| Formula | Space group | System | Theory | Remark | Result |
|---|---|---|---|---|---|
| SnGeSi4N8 | Pm | S substituting for N (site 4 of 8), 6.25% S | PBEsol | - | mean distance between the dopant and its 3 nearest neighbours 2.258 Å; relative change in volume per atom 3.528 % |
| Si2AsP | - | Ge substituting for As (site 2 of 3) in a sheet, 11.1% Ge | PBE | doubtful: the k-mesh, or the interpolation on it, may be too coarse | mean distance between the dopant and its 3 nearest neighbours 2.519 Å |
| As | - | Sb substituting for As in a sheet, 1 in 32 | PBEsol | - | mean distance between the dopant and its 3 nearest neighbours 2.681 Å |
| SnVSe4 | P2/m | Br_Se defect (next to 2 Sn and 1 V), 6.25% Br substitution | rev-vdW-DF2 | doubtful | mean distance between the dopant and its 3 nearest neighbours 2.857 Å |
| NbSSe | - | P_Se defect in a sheet, 14.3% P substitution | r2SCAN | - | mean distance between the dopant and its 3 nearest neighbours 2.452 Å |
| InCu3O2 | R-3m | F substituting for O, 1 in 8 | PBEsol | - | mean distance between the dopant and its 3 nearest neighbours 2.528 Å; relative change in volume per atom -1.803 % |
| BiNbLi2O6 | R-3 | P_O defect, 8.33% P substitution | PBE | - | mean distance between the dopant and its 3 nearest neighbours 1.993 Å; relative change in volume per atom 20.36 % |
| ordered GeSe0.75Te0.25 | - | Li_Ge defect (next to 2 Se and 1 Te) in a sheet, on 1 of 16 sublattice sites | PBEsol | - | mean distance between the dopant and its 3 nearest neighbours 2.777 Å; areal strain based on area per atom -1.828 % |